First-principles data

compound, symmetry, system, theory, result
orthorhombic Al6CoRu5, #65, -, DFT-r2SCAN, density 7.742 g/cm³; mean distance to the nearest neighbour 2.543 Å; lattice constant a 4.181 Å; lattice constant b 12.54 Å; lattice constant c 5.941 Å; mean distance from the Co site to its 8 nearest neighbours 2.543 Å
orthorhombic Nb6WTa5, #71, -, DFT-r2SCAN, density 12.78 g/cm³; mean distance to the nearest neighbour 2.827 Å; lattice constant a 4.644 Å; lattice constant b 6.594 Å; lattice constant c 13.97 Å; mean distance from the Nb site to its 8 nearest neighbours 2.851 Å
hexagonal GaLiLa, #194, -, DFT-PBEsol, density 5.344 g/cm³; mean distance to the nearest neighbour 2.932 Å; lattice constant a 4.810 Å; lattice constant c 6.685 Å; mean distance from the Li site to its 3 nearest neighbours 2.777 Å
triclinic TlLa2NaSe3S, #1, -, DFT-HSE06, density 5.322 g/cm³; mean distance to the nearest neighbour 3.008 Å; lattice constant a 8.718 Å; lattice constant b 8.727 Å; lattice constant c 8.889 Å
rhombohedral CdSb2S4, #166, -, HSE06+D3, density 4.947 g/cm³; mean distance to the nearest neighbour 2.668 Å; lattice constant a 3.892 Å; lattice constant c 37.16 Å; mean distance from the Sb site to its 6 nearest neighbours 2.756 Å
orthorhombic Au2SrGeS2Se2, #18, P21212 order with 54% unlike pairs, DFT-HSE06, density 6.021 g/cm³; mean distance to the nearest neighbour 2.401 Å; lattice constant a 7.589 Å; lattice constant b 8.654 Å; lattice constant c 6.519 Å
FeCu2Au, R-3m, -, DFT-PBEsol, density 11.99 g/cm³; mean distance to the nearest neighbour 2.560 Å; lattice constant a 2.668 Å; lattice constant c 25.61 Å; mean distance from the Cu site to its 12 nearest neighbours 2.650 Å
rhombohedral Pb2ZnPtO6, #146, R3 order with 40% unlike pairs, DFT-PBEsol, density 9.392 g/cm³; mean distance to the nearest neighbour 2.042 Å; lattice constant a 5.533 Å; lattice constant c 30.84 Å